vacuum-separated HfO2 (011) slab containing 8 cation planes and constructed from the nonpolar orthorhombic structure (space group Pbcn), indices for (a, b, c) = (4.9, 5.7, 5.2) Å, 2 H2O(ads) per 38 Å² on each side
functional: r2SCAN+rVV10
remark: not checked against measurements
surface stress along the cell's 4.90 Å edge (positive if tensile): -0.85 N/m
surface stress perpendicular to the cell's 4.90 Å edge (positive if tensile): -0.06 N/m
magnitude of the shear surface stress along the cell's 4.90 Å edge: 0.00 N/m